Computed values

DFT (PBE) gives Hf2Zr2N3 (R3m) (ε_biax = +1.6% in the (0001) plane) a strain normal to the (0001) plane of -1.045 %. DFT (PBE) predicts that 2H-ZnS (ε_biax = -1% in the (0001) plane) has a strain normal to the (0001) plane of 0.583 %. DFT (PBEsol) predicts that HfZrN2 (P-6m2) (ε_biax = -3.6% in the (0001) plane) has a strain normal to the (0001) plane of 2.102 %. rVV10 gives ScGe2InTe5 (P3m1) (ε_biax = -0.5% in the (0001) plane) a strain normal to the (0001) plane of 0.439 %. DFT (PBEsol) gives Li7NbO6 (R3) (ε_biax = -2% in the (0001) plane) a strain normal to the (0001) plane of 1.466 %. DFT (PBEsol) predicts that CdAs2O6 (P-31m) (ε_biax = +3% in the (0001) plane) has a strain normal to the (0001) plane of -2.518 %. PBE+D3(BJ) gives WMoS3Te (P3m1) (ε_biax = -1.5% in the (0001) plane) a strain normal to the (0001) plane of 0.542 %. DFT (r2SCAN) gives Zn3TlPAs2 (P-6m2) (+1% biaxial strain in the (0001) plane) a strain normal to the (0001) plane of -1.020 %. DFT (PBE) predicts that Mg2CdZn3O6 (P3m1) (ε_biax = +2% in the (0001) plane) has a strain normal to the (0001) plane of -2.037 %. DFT (PBEsol) gives Ga6AlN3As4 (R3m) (ε_biax = +2% in the (0001) plane) a strain normal to the (0001) plane of -1.036 %. DFT (PBE) gives SiO2 (P6222) (-1% biaxial strain in the (0001) plane) a strain normal to the (0001) plane of 1.176 %. PBE+D3(BJ) predicts that TiSnS2Se2 (P3m1) (ε_biax = -2% in the (0001) plane) has a strain normal to the (0001) plane of 1.258 %.